nitrided SiO2 on the polar faces of 4H-SiC, model's 6 Si atoms bonded to three C and one O in the 4H-SiC in a stack by PBEsol on HSE06 geometries (remark: atoms' shifts narrowly missed their lab check; one small model of the interface; the frozen core made Si's shifts 12% too large in test molecules) -> mean initial-state Si 2p binding-energy shift (relative to the mean line inside the 4H-SiC) 0.22 eV, lowest initial-state Si 2p binding-energy shift (relative to the mean line inside the 4H-SiC) 0.01 eV, highest initial-state Si 2p binding-energy shift (relative to the mean line inside the 4H-SiC) 0.46 eV